Task: estimate the GGA-PBEsol result for Zn5MgSe2Te4 (P3m1).
Answer: effective mass of electrons 0.13 mₑ